CrNb$_2$O$_6$ (C2/m, no. 12) by DFT-HSE06 -> calculated VBM–CBM gap 2.40 eV
Cs$_2$Li$_2$PaS$_4$ (C2/m, no. 12) by DFT-HSE06 -> calculated VBM–CBM gap 2.08 eV
KNaPuCl$_6$ (P$\bar{3}$1c, no. 163) by r2SCAN+U -> calculated VBM–CBM gap 1.69 eV
Rb$_3$CaV$_2$F$_9$ (P$\bar{3}$m1, no. 164) by r2SCAN+U -> calculated VBM–CBM gap 2.92 eV
BaSr$_{12}$Ag$_6$ (Im$\bar{3}$, no. 204) by DFT-r2SCAN -> calculated VBM–CBM gap 0.00 eV
Ca2Fe(BO3)2 (C2/m) by DFT-HSE06 -> calculated VBM–CBM gap 3.79 eV
SrCa2Br6 (C2/m) by DFT-HSE06 -> calculated VBM–CBM gap 5.66 eV
MnSO$_4$ (Cmcm, no. 63) by DFT-HSE06 -> calculated VBM–CBM gap 5.97 eV
Pd$_4$Pt$_3$P$_2$ (P$\bar{1}$, no. 2) by DFT-HSE06 -> calculated VBM–CBM gap 0.00 eV
Ru$_3$Se$_8$ (R$\bar{3}$, no. 148) by DFT-HSE06 -> calculated VBM–CBM gap 0.00 eV
CsSbH$_2$Br$_8$ (P$\bar{1}$, no. 2) by r2SCAN+rVV10 -> calculated VBM–CBM gap 1.29 eV
Fr$_2$NaAl$_3$F$_{12}$ (R$\bar{3}$m, no. 166) by DFT-HSE06 -> calculated VBM–CBM gap 9.09 eV
Na$_5$InCl$_6$ (C2/m, no. 12) by DFT-HSE06 -> calculated VBM–CBM gap 4.22 eV
RbAgIBr$_6$ (Imm2, no. 44) by DFT-HSE06 -> calculated VBM–CBM gap 1.10 eV
RbCdInP$_2$ (C2/m, no. 12) by DFT-HSE06 -> calculated VBM–CBM gap 1.19 eV
EuHfAs2 (R-3m) by DFT-r2SCAN -> calculated VBM–CBM gap 0.00 eV
TlCaSBr (R3m, no. 160) by r2SCAN+rVV10 -> calculated VBM–CBM gap 2.65 eV
RbTiF4 (P4/mbm) by DFT-HSE06 -> calculated VBM–CBM gap 3.44 eV
Rb$_2$Mg$_2$TeO$_6$ (C2/m, no. 12) by DFT-HSE06 -> calculated VBM–CBM gap 4.81 eV
LiTi$_2$I$_6$ (P$\bar{1}$, no. 2) by DFT-HSE06 -> calculated VBM–CBM gap 1.20 eV
Ba$_2$FeGe$_2$O$_7$ (P$\bar{4}$2$_1$m, no. 113) by DFT-HSE06 -> calculated VBM–CBM gap 2.47 eV
Ca$_2$NiCoN$_2$ (Pmmm, no. 47) by DFT-HSE06 -> calculated VBM–CBM gap 0.78 eV
C11H15N3O6 (P-1) by DFT-HSE06 -> calculated VBM–CBM gap 2.66 eV
Rh$_2$VO$_6$ (P321, no. 150) by DFT-HSE06 -> calculated VBM–CBM gap 0.15 eV
CsCrH$_2$F$_6$ (C2/c, no. 15) by DFT-HSE06 -> calculated VBM–CBM gap 5.28 eV
Sr$_2$YBiO$_6$ (R$\bar{3}$, no. 148) by DFT-HSE06 -> calculated VBM–CBM gap 3.97 eV
ScGaAl$_2$S$_6$ (C2/c, no. 15) by DFT-HSE06 -> calculated VBM–CBM gap 2.20 eV
Na2CuMnF8 (C2/m) by DFT-HSE06 -> calculated VBM–CBM gap 4.30 eV
Sc$_2$GeSe$_4$ (Fd$\bar{3}$m, no. 227) by DFT-HSE06 -> calculated VBM–CBM gap 1.25 eV
NdMnO$_3$ (Pnma, no. 62) by DFT-HSE06 (remark: 4f levels left out) -> calculated VBM–CBM gap 1.51 eV
La$_3$In$_5$S$_{12}$ (Ia$\bar{3}$d, no. 230) by r2SCAN+rVV10 -> calculated VBM–CBM gap 1.99 eV
CsBC$_4$N$_4$ (I4$_1$/a, no. 88) by DFT-HSE06 -> calculated VBM–CBM gap 7.92 eV